Computed values

BiSbTe3 [No. 10], Ru interstitial, alloy with an ordered atomic arrangement / DD-RSH-CAM / nearest-neighbor Ru-Te distance (charge state +2): 2.71 Å / nearest-neighbor Ru-Te distance (charge state +1): 2.72 Å / nearest-neighbor Ru-Sb distance (charge state 0): 2.62 Å